Calculated properties

K$_2$TeI$_6$ in R$\bar{3}$, #148; rVV10; incompressibility 16 GPa
Cr$_3$FeAl$_4$ in P4/mmm, #123; MACE-MPA-0 (machine-learned potential) (remark: not the ground state); incompressibility 107 GPa
V$_2$Co in I4/mcm, #140; SevenNet-0 (machine-learned potential); incompressibility 204 GPa
Ti$_2$VIr$_2$CoAl$_2$ in I222, #23; PET-OMat-S (machine-learned potential); incompressibility 182 GPa
Cd$_3$Be$_2$Se$_4$Te in R3m, #160; PET-OMAD-S+D3(BJ) (machine-learned potential); incompressibility 57 GPa
WO$_2$ in R3m, #160; r2SCAN+D3(BJ); incompressibility 118 GPa
L12 UAl$_3$; SevenNet-0 (machine-learned potential); incompressibility 98 GPa
Re$_5$Al in Cmmm, #65; GGA-PBEsol; incompressibility 320 GPa
Al5N3As2 in C2; GGA-PBEsol; incompressibility 129 GPa
Ba$_2$IrRuIn$_4$ in Amm2, #38; PET-OMat-S (machine-learned potential); incompressibility 46 GPa
HfMnIr$_2$ in Fm$\bar{3}$m, #225; r²SCAN; incompressibility 217 GPa
HfV$_4$C$_4$P in I4/mmm, #139; MACE-MPA-0 (machine-learned potential); incompressibility 213 GPa
Hf$_4$GaGeSi$_2$ in P$\bar{6}$m2, #187; r²SCAN; incompressibility 113 GPa
Ba3CaTe4 in P4/mmm; GGA-PBEsol; incompressibility 34 GPa
MgHg$_2$ZnTe$_4$ in P3m1, #156; PET-OMAD-S (machine-learned potential); incompressibility 40 GPa
NiCl2 in P21/c, on the lattice of PdCl2; r2SCAN+rVV10; incompressibility 16 GPa [measured: unstrained NiCl2 (R-3m): bulk modulus 25.3 GPa]
CrRu in Pm$\bar{3}$m, #221; r²SCAN; incompressibility 215 GPa
CaRuFeP$_2$ in I$\bar{4}$m2, #119; PET-OMat-S (machine-learned potential); incompressibility 87 GPa
Zr$_4$ZnCd in P4/nmm, #129; PET-MAD-S 1.6 (machine-learned potential); incompressibility 81 GPa
PdIn$_5$ in P4/mmm, #123; HSE; incompressibility 48 GPa
Sr$_2$FeO$_3$H in Immm, #71; GGA-PBEsol (remark: doubtful); incompressibility 116 GPa
ScPtAu$_7$ in Imm2, #44; SevenNet-0 (machine-learned potential); incompressibility 132 GPa
RhNi$_3$Al$_4$ in P4/mmm, #123; HSE; incompressibility 181 GPa
RbAlP in C2/m; PET-MAD-S 1.6 (machine-learned potential); incompressibility 33 GPa